First-principles data

C₁₀H₁₇NO₅S (C2) / r2SCAN+rVV10 shifted to the HSE06 gap / onset of direct absorption at 1 per μm: 5.21 eV / calculated onset above band gap: 0.00 eV / onset of direct absorption at 10 per μm: 5.37 eV / direct absorption at 589 nm: 0.00 per μm / efficiency of an ideal solar cell 0.5 μm thick by direct absorption: 0.0 %
C₆H₆O₂S (P2₁/c) / r2SCAN+rVV10 shifted to the HSE06 gap / onset of direct absorption at 1 per μm: 3.10 eV / calculated onset above band gap: 0.04 eV / onset of direct absorption at 10 per μm: 3.22 eV / direct absorption at 589 nm: 0.00 per μm / efficiency of an ideal solar cell 0.5 μm thick by direct absorption: 3.4 %
Cd(VO)₂(PO₄)₂ (P2₁/c) / r2SCAN+U shifted to the HSE06 gap / onset of direct absorption at 1 per μm: 3.71 eV / calculated onset above band gap: 0.15 eV / onset of direct absorption at 10 per μm: 5.53 eV / direct absorption at 589 nm: 0.00 per μm / efficiency of an ideal solar cell 0.5 μm thick by direct absorption: 0.6 %
CaFeZn2H8 (P-3) / r2SCAN shifted to the HSE06 gap / onset of direct absorption at 1 per μm: 3.90 eV / calculated onset above band gap: 0.80 eV / onset of direct absorption at 10 per μm: 4.57 eV / direct absorption at 589 nm: 0.00 per μm / efficiency of an ideal solar cell 0.5 μm thick by direct absorption: 0.1 %
Rb₂BeSe₂ (Ibam) / r2SCAN+rVV10 shifted to the HSE06 gap / onset of direct absorption at 1 per μm: 3.82 eV / calculated onset above band gap: 0.34 eV / onset of direct absorption at 10 per μm: 4.36 eV / direct absorption at 589 nm: 0.00 per μm / efficiency of an ideal solar cell 0.5 μm thick by direct absorption: 0.2 %
C12H10CoN2O6 (C2/c) / r2SCAN+rVV10 shifted to the HSE06 gap / onset of direct absorption at 1 per μm: 3.32 eV / calculated onset above band gap: 0.02 eV / onset of direct absorption at 10 per μm: 3.37 eV / direct absorption at 589 nm: 0.00 per μm / efficiency of an ideal solar cell 0.5 μm thick by direct absorption: 1.9 %
K₂TeS₃ (P2₁/c) / r2SCAN+rVV10 shifted to the HSE06 gap / onset of direct absorption at 1 per μm: 3.28 eV / calculated onset above band gap: 0.04 eV / onset of direct absorption at 10 per μm: 3.62 eV / direct absorption at 589 nm: 0.00 per μm / efficiency of an ideal solar cell 0.5 μm thick by direct absorption: 2.3 %
CuAlSiSe₄ (I-4) / r2SCAN shifted to the HSE06 gap / onset of direct absorption at 1 per μm: 3.20 eV / calculated onset above band gap: 0.07 eV / onset of direct absorption at 10 per μm: 3.52 eV / direct absorption at 589 nm: 0.00 per μm / efficiency of an ideal solar cell 0.5 μm thick by direct absorption: 2.7 %
NaCu₃F₇ (C2/c) / r2SCAN shifted to the HSE06 gap / onset of direct absorption at 1 per μm: 4.89 eV / calculated onset above band gap: 0.08 eV / onset of direct absorption at 10 per μm: 5.05 eV / direct absorption at 589 nm: 0.00 per μm / efficiency of an ideal solar cell 0.5 μm thick by direct absorption: 0.0 %
Ba₂GdO₃Br (P4/nmm) / r2SCAN shifted to the HSE06 gap / onset of direct absorption at 1 per μm: 5.60 eV / calculated onset above band gap: 0.93 eV / onset of direct absorption at 10 per μm: 6.06 eV / direct absorption at 589 nm: 0.00 per μm / efficiency of an ideal solar cell 0.5 μm thick by direct absorption: 0.0 %
C16H12Cl2O4 (P-1) / r2SCAN+rVV10 shifted to the HSE06 gap / onset of direct absorption at 1 per μm: 4.46 eV / calculated onset above band gap: 0.07 eV / onset of direct absorption at 10 per μm: 4.65 eV / direct absorption at 589 nm: 0.00 per μm / efficiency of an ideal solar cell 0.5 μm thick by direct absorption: 0.0 %
Ca₂ZrSnO₆ (R3) / r2SCAN shifted to the HSE06 gap / onset of direct absorption at 1 per μm: 6.20 eV / calculated onset above band gap: 0.21 eV / onset of direct absorption at 10 per μm: 6.46 eV / direct absorption at 589 nm: 0.00 per μm / efficiency of an ideal solar cell 0.5 μm thick by direct absorption: 0.0 %
CsHoZnSe₃ (Cmcm) / r2SCAN+rVV10 shifted to the HSE06 gap (remark: 4f levels left out) / onset of direct absorption at 1 per μm: 3.17 eV / calculated onset above band gap: 0.15 eV / onset of direct absorption at 10 per μm: 3.76 eV / direct absorption at 589 nm: 0.00 per μm / efficiency of an ideal solar cell 0.5 μm thick by direct absorption: 2.7 %
K₂PtF₆ (P-3m1) / r2SCAN shifted to the HSE06 gap / onset of direct absorption at 1 per μm: 5.11 eV / calculated onset above band gap: 0.26 eV / onset of direct absorption at 10 per μm: 7.27 eV / direct absorption at 589 nm: 0.00 per μm / efficiency of an ideal solar cell 0.5 μm thick by direct absorption: 0.0 %
Tl₂HfSi₂O₇ (P2₁/m) / r2SCAN shifted to the HSE06 gap / onset of direct absorption at 1 per μm: 5.03 eV / calculated onset above band gap: 0.04 eV / onset of direct absorption at 10 per μm: 5.22 eV / direct absorption at 589 nm: 0.00 per μm / efficiency of an ideal solar cell 0.5 μm thick by direct absorption: 0.0 %
olivine-type NaLuGeO₄ / r2SCAN shifted to the HSE06 gap / onset of direct absorption at 1 per μm: 5.67 eV / calculated onset above band gap: 0.16 eV / onset of direct absorption at 10 per μm: 6.64 eV / direct absorption at 589 nm: 0.00 per μm / efficiency of an ideal solar cell 0.5 μm thick by direct absorption: 0.0 %
Bi₃AsO₇ (C222₁) / r2SCAN shifted to the HSE06 gap / onset of direct absorption at 1 per μm: 3.34 eV / calculated onset above band gap: 0.41 eV / onset of direct absorption at 10 per μm: 3.72 eV / direct absorption at 589 nm: 0.00 per μm / efficiency of an ideal solar cell 0.5 μm thick by direct absorption: 1.9 %
C₁₈H₁₇NO (P-1) / r2SCAN+rVV10 shifted to the HSE06 gap / onset of direct absorption at 1 per μm: 4.38 eV / calculated onset above band gap: 0.06 eV / onset of direct absorption at 10 per μm: 4.40 eV / direct absorption at 589 nm: 0.00 per μm / efficiency of an ideal solar cell 0.5 μm thick by direct absorption: 0.0 %
Ca₂Pd₃O₈ (R-3m) / r2SCAN shifted to the HSE06 gap / onset of direct absorption at 1 per μm: 2.89 eV / calculated onset above band gap: 0.11 eV / onset of direct absorption at 10 per μm: 3.53 eV / direct absorption at 589 nm: 0.00 per μm / efficiency of an ideal solar cell 0.5 μm thick by direct absorption: 5.1 %
NiWO₄ (C2/m) / r2SCAN+U shifted to the HSE06 gap / onset of direct absorption at 1 per μm: 4.90 eV / calculated onset above band gap: 0.18 eV / onset of direct absorption at 10 per μm: 5.11 eV / direct absorption at 589 nm: 0.00 per μm / efficiency of an ideal solar cell 0.5 μm thick by direct absorption: 0.0 %
C₈H₁₈N₂O₄ (C2/m) / r2SCAN+rVV10 shifted to the HSE06 gap / onset of direct absorption at 1 per μm: 7.18 eV / calculated onset above band gap: 0.44 eV / onset of direct absorption at 10 per μm: 7.68 eV / direct absorption at 589 nm: 0.00 per μm / efficiency of an ideal solar cell 0.5 μm thick by direct absorption: 0.0 %
KS₂AtO₈ (C2/m) / r2SCAN shifted to the HSE06 gap / onset of direct absorption at 1 per μm: 4.48 eV / calculated onset above band gap: 0.57 eV / onset of direct absorption at 10 per μm: 4.61 eV / direct absorption at 589 nm: 0.00 per μm / efficiency of an ideal solar cell 0.5 μm thick by direct absorption: 0.0 %
RbThSe₂F (P2₁/m) / r2SCAN+rVV10 shifted to the HSE06 gap / onset of direct absorption at 1 per μm: 3.60 eV / calculated onset above band gap: 0.20 eV / onset of direct absorption at 10 per μm: 3.74 eV / direct absorption at 589 nm: 0.00 per μm / efficiency of an ideal solar cell 0.5 μm thick by direct absorption: 1.0 %
C₁₀H₁₈CaCl₂F₂N₂O₄ (P2₁) / r2SCAN+rVV10 shifted to the HSE06 gap / onset of direct absorption at 1 per μm: 6.25 eV / calculated onset above band gap: 0.00 eV / onset of direct absorption at 10 per μm: 6.29 eV / direct absorption at 589 nm: 0.00 per μm / efficiency of an ideal solar cell 0.5 μm thick by direct absorption: 0.0 %